At the DFT (PBEsol) level, a H atom occupying an O lattice site (HO) (site 1 of 3) in GeGa2O4 in Ama2, #40 (1 in 24) shows an energy of substitution of 4.3 eV.
According to PET-OMAD-S (machine-learned potential), Al substituting for Sn (site 1 of 2) in CaRu4Sn6 in I-42m (1 in 18) has an energy of substitution of 0.1 eV.
According to BEEF-vdW, a Cu atom occupying a Co lattice site (CuCo) in L21 AlFeCo2 (1 in 16) (remark: doubtful: it includes the strain energy of another functional's geometry) has an energy of substitution of 0.9 eV.
According to HSE06 hybrid DFT, a Sn atom occupying a Ga lattice site (SnGa) (12-fold site) in Ga5IrZr3 in P31m, #157 (1 in 15) has an energy of substitution of 1.0 eV.
At the r2SCAN+SOC level, Sn substituting for Ge (next to 3 Cu and 6 Sc) in ScCuGe in P31m (1 in 9) (remark: doubtful: it includes the strain energy of another functional's geometry) shows an energy of substitution of 0.9 eV.
At the r2SCAN meta-GGA level, an As atom occupying a Si lattice site (AsSi) (site 1 of 3) in GaSr4Si3 in Pmm2, #25 (1 in 12) shows an energy of substitution of -0.9 eV.
At the rVV10 level, a Ta atom occupying a Sb lattice site (TaSb) in Sb2Se2Te in R-3m, #166 (1 in 14) (remark: doubtful) shows an energy of substitution of 0.0 eV.
According to PET-MAD-S 1.6 (machine-learned potential), Zn substituting for Rh in Rh in Fm-3m (1 in 27) has an energy of substitution of -0.6 eV.